| compound | symmetry | system | theory | zero-phonon line for hole capture in charge state 0 [eV] | reorganisation energy λ for hole capture by a centre of charge 0 [eV] | mean phonon energy ħω for hole capture at q = 0 [meV] | lower bound on the Huang–Rhys factor S for hole capture in charge state 0 | classical barrier for nonradiative hole capture in charge state 0 [eV] | free-to-bound emission peak (radiative hole capture, initial q = 0) [eV] |
|---|---|---|---|---|---|---|---|---|---|
| Br₃CLiN₂Sr₂ | Fd3̄m | Vac_Br defect | r2SCAN with HSE06 band edges | 4.01 | 0.97 | 31 | 31.4 | 2.38 | 3.04 |